Calculated properties

* Ba2Ge2Bi in #127: r2SCAN+rVV10 energy width ΔE of the hyperbolic window 0.00 eV, mean imaginary dielectric constant ε₂ due to interband transitions at wavelengths of 800 to 2500 nm 24
* ZnPtPdLa2 in #11: DFT-r2SCAN energy width ΔE of the hyperbolic window 0.00 eV, mean imaginary dielectric constant ε₂ due to interband transitions at wavelengths of 800 to 2500 nm 40
* ZnAg3Ba in #194: DFT-r2SCAN energy width ΔE of the hyperbolic window 0.00 eV, mean imaginary dielectric constant ε₂ due to interband transitions at wavelengths of 800 to 2500 nm 31
* MnZr2Mg in #123: DFT-r2SCAN energy width ΔE of the hyperbolic window 0.00 eV, mean imaginary dielectric constant ε₂ due to interband transitions at wavelengths of 800 to 2500 nm 29
* RuNi6Ca3B2 in #166: DFT-r2SCAN energy width ΔE of the hyperbolic window 0.00 eV, mean imaginary dielectric constant ε₂ due to interband transitions at wavelengths of 800 to 2500 nm 44
* Ni3Fe in #47: DFT-r2SCAN energy width ΔE of the hyperbolic window 0.00 eV, mean imaginary dielectric constant ε₂ due to interband transitions at wavelengths of 800 to 2500 nm 28
* GaRhBa2 in #160: r2SCAN+rVV10 energy width ΔE of the hyperbolic window 0.00 eV, mean imaginary dielectric constant ε₂ due to interband transitions at wavelengths of 800 to 2500 nm 23
* AuYCa2 in #99: DFT-r2SCAN energy width ΔE of the hyperbolic window 0.00 eV, mean imaginary dielectric constant ε₂ due to interband transitions at wavelengths of 800 to 2500 nm 36
* Ni4In2N in I4/mmm: DFT-r2SCAN energy width ΔE of the hyperbolic window 0.00 eV, mean imaginary dielectric constant ε₂ due to interband transitions at wavelengths of 800 to 2500 nm 31
* Zn5Ir2Sr5 in #12: DFT-r2SCAN energy width ΔE of the hyperbolic window 0.00 eV, mean imaginary dielectric constant ε₂ due to interband transitions at wavelengths of 800 to 2500 nm 32
* NH4AgBr3 in #115: DFT-r2SCAN energy width ΔE of the hyperbolic window 0.00 eV, mean imaginary dielectric constant ε₂ due to interband transitions at wavelengths of 800 to 2500 nm 5.0
* Al4GaAg3Sr2 in #115: DFT-r2SCAN energy width ΔE of the hyperbolic window 0.00 eV, mean imaginary dielectric constant ε₂ due to interband transitions at wavelengths of 800 to 2500 nm 32
* Sr2MgAg3Al4 in P-4m2: DFT-r2SCAN energy width ΔE of the hyperbolic window 0.00 eV, mean imaginary dielectric constant ε₂ due to interband transitions at wavelengths of 800 to 2500 nm 27
* SnCu2P in #59: DFT-r2SCAN energy width ΔE of the hyperbolic window 0.00 eV, mean imaginary dielectric constant ε₂ due to interband transitions at wavelengths of 800 to 2500 nm 58
* Y3Ba2S6 in #12: r2SCAN+rVV10 energy width ΔE of the hyperbolic window 0.00 eV, mean imaginary dielectric constant ε₂ due to interband transitions at wavelengths of 800 to 2500 nm 0.28
* GaBa2Sb2 in #72: r2SCAN+rVV10 energy width ΔE of the hyperbolic window 0.19 eV, mean imaginary dielectric constant ε₂ due to interband transitions at wavelengths of 800 to 2500 nm 8.5
* Sn2PdRhCa in #129: DFT-r2SCAN energy width ΔE of the hyperbolic window 0.00 eV, mean imaginary dielectric constant ε₂ due to interband transitions at wavelengths of 800 to 2500 nm 35
* In9Pd2La3 in #71: DFT-r2SCAN energy width ΔE of the hyperbolic window 0.00 eV, mean imaginary dielectric constant ε₂ due to interband transitions at wavelengths of 800 to 2500 nm 38
* ScAuZn in P-6m2: DFT-r2SCAN energy width ΔE of the hyperbolic window 0.00 eV, mean imaginary dielectric constant ε₂ due to interband transitions at wavelengths of 800 to 2500 nm 40
* AgPd3Sr2 in #166: DFT-r2SCAN energy width ΔE of the hyperbolic window 0.00 eV, mean imaginary dielectric constant ε₂ due to interband transitions at wavelengths of 800 to 2500 nm 24
* In2Ir2Sr in #11: DFT-r2SCAN energy width ΔE of the hyperbolic window 0.00 eV, mean imaginary dielectric constant ε₂ due to interband transitions at wavelengths of 800 to 2500 nm 37
* Cu3La2Ge5 in #72: DFT-r2SCAN energy width ΔE of the hyperbolic window 0.00 eV, mean imaginary dielectric constant ε₂ due to interband transitions at wavelengths of 800 to 2500 nm 40
* La6Mg5Sn in Cmmm: DFT-r2SCAN energy width ΔE of the hyperbolic window 0.00 eV, mean imaginary dielectric constant ε₂ due to interband transitions at wavelengths of 800 to 2500 nm 32
* Al3Ca in #166: DFT-r2SCAN energy width ΔE of the hyperbolic window 0.00 eV, mean imaginary dielectric constant ε₂ due to interband transitions at wavelengths of 800 to 2500 nm 63